Simulation summary

CaIn2Sb [#123], at 3 GPa / PBEsol / density of states within about 0.2 eV of the Fermi energy 0.440 states/eV per atom
BaPdPO6 [#149] / BLYP / calculated bandgap energy 0.00 eV
C8H18N2O4 [#12], at 3 GPa / r²SCAN+D3(BJ) (remark: without LO-TO splitting) / highest optical phonon frequency at Γ 3174 cm^-1
CrCo4 [I4/m] / LDA / net spin moment 0.46 Bohr magnetons per atom